Simulation summary

[DFT-PBE] HfTiO2 (P321) (remark: doubtful: it includes the strain energy of another functional's geometry): formation energy = -2.60 eV/atom
[DFT-PBEsol] Co2PdNi (Cmmm): formation energy = 0.09 eV/atom
[PBE+D4] InGaS2 (P-6m2): formation energy = -0.67 eV/atom
[DFT (LDA)] Sc3InO6 (Pc) (remark: doubtful: it includes the strain energy of another functional's geometry): formation energy = -3.35 eV/atom
[DFT (LDA)] Sn2Ge4Se3Te3 (Cm) (remark: doubtful: it includes the strain energy of another functional's geometry): formation energy = -0.20 eV/atom
[DFT (LDA)] W3ReS6Se2 (P3m1) (remark: doubtful: it includes the strain energy of another functional's geometry): formation energy = -0.76 eV/atom
[DFT-PBE] SnSiC2 (P3m1): formation energy = 0.42 eV/atom
[DFT-PBEsol] SrPbTiSnO6 (Pmmm): formation energy = -2.34 eV/atom
[r2SCAN+rVV10] Pb3ZrTi2O9 (P-3m1): formation energy = -2.64 eV/atom
[DFT-PBE] TaW5 (Cmmm): formation energy = -0.07 eV/atom
[MACE-MPA-0 (machine-learned potential)] Cr2AlNbSe6 (R3): formation energy = -0.63 eV/atom
[DFT (LDA)] InTaSe4 (P-6m2) (remark: doubtful: it includes the strain energy of another functional's geometry): formation energy = -0.41 eV/atom
[DFT-PBE] K2GeBr6 (P4/mnc): formation energy = -1.17 eV/atom
[DFT-PBEsol] InGaAlP3 (P3m1): formation energy = -0.37 eV/atom
[MACE-MPA-0 (machine-learned potential)] TiNbN2 (I4_1/amd): formation energy = -1.37 eV/atom
[optB88-vdW] PbZnS2 (R3m): formation energy = -0.66 eV/atom